HBr adsorbate on a bare silicon (100) substrate, p(2×2) buckled-dimer surface, coverage 0.85 per nm², reacted: split into Br (on Si) and H (on Si), 1 Br-H bond opened / RPBE-D3//r²SCAN+rVV10 (remark: the same calculation in r2SCAN+rVV10 missed its lab check) / reactive adsorption energy from the gas (negative if exothermic): -2.62 eV